{"formula": "W(110)-(2×1) with 0.5 ML of O in threefold hollow sites", "case": "surface W atom (bonded to H, 2 O and 10 W; 1.1 Å below the adsorbate-free surface's top heavy atom) beside the adsorbed product of the step N2H4 → NHNH2* + H* (N2H4 dissociates at a bond to H), coverage = 0.88/nm2", "xc": "RPBE ΔSCF on r2SCAN+rVV10 geometries", "remark": "its lab check passed, but had no case like this; the product may have lower forms", "W 4f7/2 binding energy (referenced to the Fermi level, calibrated to one measured line) [eV]": 31.78, "W 4f7/2 BE shift from the substrate signal [eV]": 0.39}